{"compound": "a-GaZnO (Ga:Zn = 1:1)", "system": "H atom (neighbours Ga at 1.56 Å (which has 2 O), Ga at 1.96 Å (4 O); nearest O at 2.30 and 2.50 Å) at an O vacancy with one H 2.5 Å away (charge 0; as H on metal; the missing O was bonded to 1 Ga and 2 Zn; the metals nearest to the vacant site are Ga at 1.6 Å, Zn at 1.7 Å, Zn at 2.3 Å, Ga at 3.2 Å and Ga at 3.4 Å)", "method": "r²SCAN", "remark": "a learned potential made the glass; this form is never the stable one in HSE06", "net s spin on the atom (in its PAW sphere) [electrons]": 0.041}
{"compound": "a-InGaO (In:Ga = 2:1)", "system": "In atom (neighbours O at 2.13, 2.13, 2.16, 2.16, 2.29 and 2.43 Å; nearest metal Ga at 3.02 Å; 3.85 Å from the defect) at an O vacancy (charge +1; the missing O was bonded to 2 In and 1 Ga; nearest metals In at 2.0 Å, Ga at 2.0 Å, In at 2.0 Å, In at 3.5 Å and In at 3.9 Å)", "method": "HSE06 on r²SCAN geometries", "remark": "a learned potential made the glass; the structure isn't a minimum in HSE06; it may ionize in a larger cell; this form is never the stable one in HSE06", "net s spin on the atom (in its PAW sphere) [electrons]": 0.004, "net p spin on the atom (in its PAW sphere) [electrons]": 0.000, "net d spin on the atom (in its PAW sphere) [electrons]": 0.001}
{"compound": "a-InGaZnO4 at a low density of 5.24 g/cm³", "system": "In atom (neighbours O at 2.06, 2.07, 2.17, 2.18, 2.32 and 2.42 Å; nearest metal Zn at 2.97 Å; 7.2 Å from the defect) at an O vacancy holding one H (charge 0; as H on metal; the missing O was bonded to 2 Ga and 1 Zn; nearest metals Ga at 1.7 Å, Zn at 2.0 Å, Ga at 2.3 Å, Zn at 3.0 Å and Zn at 3.4 Å)", "method": "HSE06 on r²SCAN geometries", "remark": "a learned potential made the glass; it may ionize in a larger cell; this form is never the stable one in HSE06", "net s spin on the atom (in its PAW sphere) [electrons]": 0.002, "net p spin on the atom (in its PAW sphere) [electrons]": 0.001, "net d spin on the atom (in its PAW sphere) [electrons]": 0.000}
{"compound": "Ga2O3 in the amorphous phase", "system": "O atom (neighbours Ga at 1.87 Å (which has 4 O), Ga at 1.88 Å (4 O), Ga at 1.89 Å (3 O); 3.6 Å from the defect) at an O vacancy holding one H (charge 0; as H on metal; the missing O was bonded to 3 Ga; nearest metals Ga at 1.9 Å, Ga at 2.1 Å, Ga at 2.3 Å, Ga at 3.1 Å and Ga at 3.1 Å)", "method": "r²SCAN", "remark": "a learned potential made the glass; this form is never the stable one in HSE06", "net s spin on the atom (in its PAW sphere) [electrons]": 0.011, "net p spin on the atom (in its PAW sphere) [electrons]": 0.042}